Calculated properties

V_O + 2 H near the a-Al2O3/a-In3GaZn2O8 interface, 2.6 Å into the a-In3GaZn2O8 from interface 1 by hybrid DFT (HSE06) (remark: one site in one model; the defect moves or rebonds away from this site; a lower structure may be missing; the passivant doesn't stay bonded at the defect; an unsure charge correction; not checked against measurements) → E_bind (>0 if bound) with respect to 2 separate H_i at 5.3 Å inside a-In3GaZn2O8, E_F at the a-In3GaZn2O8 valence-band maximum -1.86 eV, BE (positive if bound) vs. 2 separate interstitial H 5.3 Å into a-In3GaZn2O8, E_F at the a-In3GaZn2O8 gap centre -1.86 eV